First-principles data

[evGW@r2SCAN] rhombohedral YAg2RbCl6 (R-3), at the lattice parameters of KAg2YCl6: theoretical E_g (direct) = 6.491 eV
[HSE06] orthorhombic ZnHg2SSe2 (Imm2), at the lattice parameters of Cd2ZnSSe2: theoretical E_g (direct) = 0.679 eV
[HSE06] AgTlGeCl6 (P312): theoretical E_g (direct) = 2.873 eV, reciprocal of the direction-averaged inverse hole effective mass = 1.467 m0, VRH shear modulus G = 4.40 GPa, aggregate Young's modulus Y (VRH) = 12.04 GPa, c11 = 28.07 GPa, c12 = 19.38 GPa
[HSE06] spinel CdAl2O4 (Fd-3m): theoretical E_g (direct) = 4.483 eV